First-principles data

DFT (PBEsol) run on ordered In0.6Al0.4As (R3m), at 1 GPa finished: minimum optical phonon frequency ω_min at the Γ point (imaginary modes negative) = 32.31 cm-1